{"formula": "AlHCl2 adsorbed on Al-terminated θ-CuAl2(001)", "xc": "RPBE//rev-vdW-DF2", "remark": "the same calculation in rev-vdW-DF2 missed its lab check", "ΔE_ads (negative for stable adsorption) [eV]": -1.17, "reaction energy of formation from solid aluminum, gaseous HCl and gaseous H₂ [eV]": -2.79}
{"formula": "reaction TiCp(NH)Cl2* → TiCpNCl2* + H* on N/Ti-terminated TiN(100)", "xc": "optB88-vdW//rev-vdW-DF2", "remark": "this method puts whole depositions too far uphill", "surface reaction energy ΔE, each adsorbate in its own cell [eV]": 0.52}
{"formula": "initially bare Si0.5Ge0.5(100), with buckled dimers (p(2×2)), after adsorbing 13.1 F per nm²", "case": "1.23 nm² slab cell", "xc": "r2SCAN+rVV10", "remark": "a rebuilt layer, which a real surface needn't reach; one random arrangement of the alloy; this method missed its lab check on level shifts", "change in vacuum level on surface modification, aligned to the potential in the slab interior [eV]": 1.21}
{"formula": "methylated a-SiO₂ slab modeling SiOCH, bearing 2.8 Si-CH₃ groups and 1.4 OH groups per nm²", "case": "bis(ethylcyclopentadienyl)ruthenium adsorbed on a full inhibitor layer of 1,3-dimethylimidazol-2-ylidene (bound by IMe + H* → C5H9N2*; 0.7 per nm²), in-plane cell area 1.45 nm²", "xc": "transition-state theory on rev-vdW-DF2//r2SCAN+rVV10", "remark": "not checked against measurements; one patch of a glass that a learned potential made; the slab may have a lower form; with estimated vibrations", "activation energy for molecular desorption from the Arrhenius equation at 250 °C [eV]": 0.73, "log10(k_des/s⁻¹) for molecular desorption at 150 °C": 9.5, "log10(k_des/s⁻¹) for molecular desorption at 250 °C": 11.2, "log10(k_des/s⁻¹) for molecular desorption at 350 °C": 12.3}
{"formula": "La-doped layered hexagonal AlN (8.33% of cation sites, layers held flat)", "case": "epitaxially strained to the (0001) plane of the wurtzite phase at -2% biaxial strain, single Al₄₄La₄N₄₈ SQS", "xc": "r2SCAN+rVV10", "remark": "not checked against measurements", "lattice constant a [Å]": 3.116, "lattice parameter c [Å]": 5.240}
{"formula": "Al-La compound Al₂La", "sg": "Fd3̄m, no. 227", "case": "Al antisite on the La site", "xc": "r2SCAN meta-GGA", "relaxation volume in a 96-site supercell [Å³]": -7.5, "QTAIM charge of the Al antisite atom [e]": -0.19}
{"formula": "zinc-blende ZnSe", "sg": "F4̄3m, no. 216", "case": "Zn-site Be, neutral, defect concentration 1 × 10²⁰ cm⁻³", "xc": "r2SCAN + T-matrix and Boltzmann transport", "remark": "this method missed its lab check; a lower structure may have been missed; this charge state may not be the stable one", "mean phonon relaxation rate due to defect scattering at 0.5 THz [ns⁻¹]": 0.023, "mean phonon relaxation rate due to defect scattering at 1 THz [ns⁻¹]": 0.52, "mean phonon relaxation rate due to defect scattering at 1.5 THz [ns⁻¹]": 4.0, "mean phonon relaxation rate due to defect scattering at 2 THz [ns⁻¹]": 18, "mean phonon relaxation rate due to defect scattering at 3 THz [ns⁻¹]": 58}
{"formula": "NH₃* + F* → NH₂* + HF* on Mo(110)", "xc": "harmonic transition-state theory on r2SCAN+rVV10//rev-vdW-DF2", "remark": "the same calculation in rev-vdW-DF2 missed its lab check on barriers", "base-10 logarithm of the per-site forward rate constant in s⁻¹ at 200 °C and unit coverages": 1.6, "base-10 logarithm of the per-site forward rate constant in s⁻¹ at 300 °C and unit coverages": 3.4, "base-10 logarithm of the per-site forward rate constant in s⁻¹ at 400 °C and unit coverages": 4.7, "log10 of the reverse rate coefficient in s⁻¹ per surface site at 300 °C, for unit coverages of the reacting species": 10.8}
{"formula": "C + Xe system (two neutral atoms in free space)", "case": "lowest potential curve found, separated-atom asymptote set to zero", "xc": "scalar-relativistic MP2", "remark": "not checked against measurements", "interaction energy at a separation of 0.45 Å [eV]": 945.5, "interaction energy at a separation of 0.5 Å [eV]": 709.1, "interaction energy at a separation of 0.6 Å [eV]": 411.1, "interaction energy at a separation of 0.7 Å [eV]": 251.3, "interaction energy at a separation of 0.8 Å [eV]": 162.7, "interaction energy at a separation of 0.9 Å [eV]": 108.6}
{"formula": "AlN in the NaCl (B1) structure containing 16.7% magnesium and 16.7% zirconium on the metal sites", "case": "fully relaxed, single Al₃₂Mg₈Zr₈N₄₈ SQS", "xc": "HSE06 on r2SCAN+rVV10 geometries", "remark": "this method missed its lab check", "calculated band gap (counting any defect levels) [eV]": 2.65}
{"formula": "As• defect bonded to one each of Al, Ga and In near the Al₂O₃/In₀.₅Ga₀.₅As(001) (As-terminated) interface", "case": "1.1 Å into the In0.5Ga0.5As from interface 1, the upper As-terminated (001) face of In0.5Ga0.5As against Al2O3, total charge +1, reaction: As-H + H in a bond of the channel → bare As + H2", "xc": "HISS + transition-state theory with a kT/h prefactor", "remark": "one path at one site in one model; the bonds that change differ from those named; not checked against measurements", "decadic logarithm of the forward rate constant in 1/s, corrected for zero-point energy, at 125 °C": -6.5, "decadic logarithm of the forward rate constant in 1/s, corrected for zero-point energy, at 400 °C": 1.6, "base-10 logarithm of the reverse rate constant (s⁻¹) including zero-point energy at 125 °C": -2.5, "base-10 logarithm of the reverse rate constant (s⁻¹) including zero-point energy at 400 °C": 4.0}
{"formula": "Me-amd adsorbed on Al/Sc-terminated Al3Sc(111)", "case": "Me-amd: N,N'-dimethylacetamidinate", "xc": "rev-vdW-DF2", "minimum adsorbate–surface N–Al distance [Å]": 1.95, "minimum adsorbate–surface N–Sc distance [Å]": 2.21, "minimum adsorbate–surface C–Al distance [Å]": 2.08, "minimum adsorbate–surface C–Sc distance [Å]": 2.45, "longest C-N bond length in the adsorbate [Å]": 1.51, "C–C bond length in the adsorbate [Å]": 1.53}
{"formula": "single Mo adatom on the W(110) surface alloy with 25 at.% Sb in the outermost layer", "xc": "r2SCAN+rVV10", "remark": "the adatom is metastable, as it's lower once it enters or rearranges the surface; the added element's arrangement is assumed", "d(ad–W), shortest, most stable site [Å]": 2.42, "z_ad − z_top(clean) at the lowest-energy site [Å]": 0.80, "q_Bader at the most stable adsorption site [e]": -0.06, "size of the adatom's Hirshfeld spin moment at its lowest-energy binding site [μB]": 0.00}
{"formula": "non-crystalline Si₂N₂O", "case": "reaction Si-O + H2O → Si-OH + H-O of one molecule with one Si-O bond, pre-reactive complex, one typical scissile bond (1.61 Å), attack at Si bearing 3 O and 1 N, leaving-group O attached to 2 Si, angle at O of 122°", "xc": "r2SCAN+rVV10", "remark": "a learned potential made the glass", "Si–O distance (attacked atom to leaving atom) [Å]": 1.61, "d(Si–O) between the attacked atom and the O from the molecule [Å]": 2.85, "O(molecule)–H(transferred) distance [Å]": 0.98, "r(leaving O···transferred H) [Å]": 2.87}
{"formula": "entrance complex for the MoBr₃ + SiH₃Br abstraction channel of the gas-phase MoBr₄ + SiH₃ reaction", "case": "quartet spin state", "xc": "r2SCAN-D4//ωB97X-D3(BJ)", "remark": "not checked against measurements", "enthalpy change from the free reactants at 298 K [kJ/mol]": -55.2}
{"formula": "amorphous MoO3 with 4.1 OH per nm² (a model of molybdenum's native oxide)", "case": "reaction OH* + Hacac → acac* + H2O (Hacac = acetylacetone (enol)), 1.46 nm² cell, gas at 10 Pa", "xc": "transition-state theory on optB88-vdW//r2SCAN+rVV10", "remark": "r2SCAN+rVV10 missed its lab check on sticking probabilities; a structure isn't fully relaxed; an upper limit; one patch of a glass that a learned potential made", "common logarithm of the net per-site reaction rate in s⁻¹ at 150 °C, competition from other reactions ignored": 4.4, "common logarithm of the net per-site reaction rate in s⁻¹ at 250 °C, competition from other reactions ignored": 4.2, "common logarithm of the net per-site reaction rate in s⁻¹ at 350 °C, competition from other reactions ignored": 3.7, "common logarithm of the net per-site reaction rate in s⁻¹ at 450 °C, competition from other reactions ignored": 3.1}